Computed values

N1 O1 Zr3(0001) slab (space group R-3, rhombohedral), 20.8-Å-thick slab by hybrid DFT (HSE06) => electronic density of states near the Fermi level (within about 0.2 eV) 0.371 states/eV per atom